Computed values

ordered Ta0.6Nb0.4C (I4/mmm, No. 139) by WC => DOS within ~0.2 eV of EF 0.339 states/eV per atom
ScYAlN3 (Imm2, No. 44) by DFT (PBE) => hole conductivity effective mass (directional harmonic mean) 0.424 m_e
Rh2O3(II)-type In2O3, -1.2% uniaxial strain parallel to [001] by DFT (PBEsol) => longest In bond length in the first coordination shell 2.308 Å, mean transverse normal strain 0.390 %
Mg2Sb3AsO12 (Cmm2) by r2SCAN meta-GGA => hole conductivity effective mass (directional harmonic mean) 1.763 m_e, G_VRH 113.0 GPa, Hill-averaged Young's modulus 283.4 GPa, Poisson's ratio from the Hill-averaged bulk and shear moduli 0.254, longitudinal acoustic velocity (polycrystalline average) 7.656 km/s
BaPbZr2O6 (Fm-3m) by MACE-MPA-0+D3(BJ) (machine-learned potential) => longitudinal acoustic velocity (polycrystalline average) 6.284 km/s, isotropic aggregate VS 3.471 km/s, ΘD (elastic) 467.9 K
ordered InSe0.5S0.5 (R3m, No. 160), (0001) biaxial strain, ε = +1.5% by GW (G₀W₀@PBE) => calculated smallest valence-to-conduction band gap at the same k-point 0.750 eV
Y2HfSiO7 (Cm) by MACE-MPA-0 (machine-learned potential) (remark: without LO-TO splitting) => highest optical phonon frequency at Γ 903 cm-1
AgCrTe2 (R3m, No. 160), (0001) biaxial strain, ε = +2% by DFT (PBE) => softest optical mode frequency at q = 0 (negative if unstable) 53.44 cm-1
Ti2CrCN2 (P-3m1, No. 164) by DFT (PBE) => orientation-averaged ρλ product 13.12 10⁻¹⁶ Ω m², (ρλ)_ab 12.48 10⁻¹⁶ Ω m², ρλ figure of merit for c-axis transport 14.60 10⁻¹⁶ Ω m²
ordered Ga0.25Al0.75As (Pmm2, No. 25) by MACE-MPA-0 (machine-learned potential) (remark: doubtful: it relaxed to a cell whose proportions differ from the given one's by over 8%) => cell volume per atom 22.4 A^3/atom
TaMo2ReS8 (Pmm2, No. 25), (010) biaxial strain, ε = -1% by vdW-DF-C09 => DOS within ~0.4 eV of EF 0.383 states/eV per atom
Zn2SnSiO6 (R3), +2.4% biaxial strain in the (0001) plane by rigid-ion Morse (force field) => elastic strain energy 14.83 meV/atom, half-trace of the in-plane stress tensor (compression negative) 9.323 GPa